## NbZrTaSe$_6$ [P3m1]
DFT (PBE) results
D$_{calc}$: 7.290 g/cm³
average nearest-neighbor distance: 2.681 Å
cell parameter a: 4.775 Å
lattice parameter c: 9.677 Å
d$_{avg}$ (Se site to first-shell neighbours): 2.989 Å

## cubic K$_3$Bi [Fm$\bar{3}$m], +1% uniaxial deformation along [110]
r2SCAN meta-GGA results
D$_{calc}$: 3.384 g/cm³
average nearest-neighbor distance: 3.725 Å
min. Bi–1NN distance: 3.724 Å
maximum distance from Bi to its first-shell neighbors: 3.742 Å
mean ε$_{trans}$: -0.276 %
experiment: unstrained K3Bi (hexagonal, P63/mmc): density 2.98 g/cm³ (calculated (X-ray) density)

## Ba2TiRuO6 [Fm-3m]
DFT (PBE) results
D$_{calc}$: 6.593 g/cm³
average nearest-neighbor distance: 2.175 Å
cell parameter a: 8.059 Å
average distance from the Ba site to its 12 nearest neighbors: 2.849 Å

## Nb$_3$TaC$_3$Si [P3m1]
DFT (PBE) results
D$_{calc}$: 8.639 g/cm³
average nearest-neighbor distance: 2.269 Å
cell parameter a: 3.181 Å
lattice parameter c: 22.98 Å
d$_{avg}$ (Ta site to first-shell neighbours): 2.227 Å

## WPBr [P$\bar{6}$m2]
PBE+D3(BJ) results
D$_{calc}$: 9.182 g/cm³
average nearest-neighbor distance: 2.545 Å
cell parameter a: 3.168 Å
lattice parameter c: 12.27 Å
average distance from the P site to its 3 nearest neighbors: 2.444 Å

## ReSSe [P-3m1]
PBE+D3(BJ) results
D$_{calc}$: 9.209 g/cm³
average nearest-neighbor distance: 2.433 Å
cell parameter a: 3.142 Å
average distance from the Re site to its 6 nearest neighbors: 2.470 Å

## Cs$_2$AuBiI$_6$ [P4/mmm]
DFT (PBEsol) results
D$_{calc}$: 5.545 g/cm³
average nearest-neighbor distance: 3.165 Å
cell parameter a: 5.982 Å
lattice parameter c: 11.99 Å
average distance from the I site to its 2 nearest neighbors: 2.994 Å

## GeS$_2$ [P6$_3$/mmc]
PBE+D3(BJ) results
D$_{calc}$: 4.200 g/cm³
average nearest-neighbor distance: 2.492 Å
cell parameter a: 3.411 Å
lattice parameter c: 10.73 Å
closest interatomic contact involving germanium: 2.492 Å
experiment: GeS2 (phase not stated): density 3.01 g/cm³